When the (010) surface plane of Al1 Ga1 In1 Sb3 (space group No. 44) (t_film = 8.9 Å) is calculated with HSE06@PBE, the calculated bandgap energy is 1.14 eV. We ran LAK on SnGeSi2O8 (space group P1) (remark: doubtful: it includes the strain energy of another functional's geometry) and found that its ΔE_mix vs. P21 GeSiO4 and P21 SnSiO4 is 8.372 meV atom⁻¹. We ran PBE on the (001) surface plane of rock-salt strontium oxide (t_film = 10.4 Å) and found that its average nearest-neighbor distance is 2.518 angstrom, its film thickness measured between the outermost atomic centers is 7.741 angstrom and its shortest interatomic distance is 2.505 angstrom. When Zr substituting for Ti in HfTiGe2Si2 (space group F222) (1 in 6) is calculated with r2SCAN, the a is 5.032 angstrom, the b is 8.642 angstrom, the lattice constant c is 8.879 angstrom, the average bond length at the dopant site (10 nearest neighbors) is 2.847 angstrom and the ΔV/V (per-atom volumes) is 1.244 %. We ran PBE on W2MoN3 (space group P-6m2) (under +2% of biaxial strain in the (0001) plane) and found that its electronic DOS in a window of about ±0.4 eV centered on the Fermi energy is 0.546 states/eV per atom. We ran PET-MAD-S 1.6+D3(BJ) (machine-learned potential) on a two-dimensional crystal of FeOCl-type titanium nitride bromide (2-layer) and found that its energy of cleavage is 0.29 J/m2. We ran PW91 on Ti3F6Br4Cl2 (space group C2/m) and found that its calculated bandgap energy is 0.65 eV. When the (100) surface plane of ordered ZnS0.8Te0.2 (space group No. 119) (t_film = 5.9 Å) is calculated with r²SCAN+D3(BJ) (remark: doubtful: it includes the strain energy of another functional's geometry), the specific surface energy is 0.64 J/m2. We ran HSE06 on the (11-20) surface plane of Pb3 S2 Se1 (space group No. 164) (t_film = 6.3 Å) (remark: doubtful) and found that its E_vac − EF is 4.40 eV. We ran PBEsol on the (11-20) surface plane of Al1 In1 N4 Y2 (space group No. 156) (t_film = 3.6 Å) and found that its ionization energy is 3.78 eV. When the (010) surface plane of Cl3 Li2 N3 Na1 Sc3 (space group No. 8) (t_film = 15.0 Å) is calculated with r2SCAN, the CBM depth below vacuum is 1.85 eV. When the (001) surface plane of ZnSnO3 (zinc metastannate) (space group No. 12) (t_film = 11.6 Å) is calculated with PBE (remark: doubtful: it includes the strain energy of another functional's geometry), the specific surface energy is 0.66 J/m2.